r²SCAN+rVV10 run on CsFeAs in P4/nmm finished: maximum on-site magnetic moment = 2.99 Bohr magnetons, magnetisation μ0M = 0.00 T, energy by which FM order is favored over the best competing order = -331.1 meV per magnetic atom